Calculated properties

crystal	space group	case	theory	remark	result
GaHg₂AgSe₂S₂	Fmm2, no. 42	-	PBEsol	-	ΔHf -0.32 eV/atom
rhombohedral Bi₂Se₃	-	Gd_Bi, 1 out of 14	HSE06+D3(BJ)	-	substitution energy E_sub -4.06 eV
Li2IrBr6	P-31m	-	r2SCAN+D3(BJ)	-	unit-cell parameter a 6.503 Å; c-axis lattice parameter 6.050 Å; ρ 5.137 g/cc; mean NN distance 2.523 Å; average distance d_avg from Br to the 3 nearest atoms 2.602 Å
SnPb₅S₄Se₂ (101̄0) surface	P3̄m1, no. 164	7.3 Å thick film	MS2	doubtful: it includes the strain energy of another functional's geometry	surface energy σ 0.36 J/m2
NaTi5Se8	C2/m	neutral Se vacancy (site 3 of 4), 28-atom cell, from the pure elements	MS0	doubtful: it includes the strain energy of another functional's geometry	E_f 3.27 eV
Al₂NP (010) surface	Cm, no. 8	6.9 Å thick film	HSE06	-	ionisation energy 5.96 eV
AlRbS₂	Ama2, no. 40	-	PBEsol	-	cell volume per atom 31.0 Å³ per atom
Hf₄Ba₅S₁₃	I4/mmm, no. 139	Pb_Ba (site 2 of 3), 1 out of 10	PET-OMat-S (machine-learned potential)	-	substitution energy E_sub 4.12 eV
BiAu₄Pd₃	I4/mmm, no. 139	V_Bi[0], calculated in a cell of 32 atoms	LDA	-	electronic DOS in a window of about ±0.4 eV centered on the Fermi energy 0.553 states/eV per atom
RbTlCdSe2	C2/m	-	r2SCAN	-	unit-cell parameter a 17.78 Å; unit cell dimension b 4.437 Å; c-axis lattice parameter 10.08 Å; conventional unit cell angle β 120.2 °
NbHfAlO₆ (100) surface	P4₂nm, no. 102	4.7 Å thick film	HISS+SOC	-	calculated smallest valence-to-conduction band gap at the same k-point 5.731 eV
Al₂Si₂O₇ (010) surface	C2/m, no. 12	12.2 Å thick film	WC	doubtful: it includes the strain energy of another functional's geometry	surface energy σ 1.29 J/m2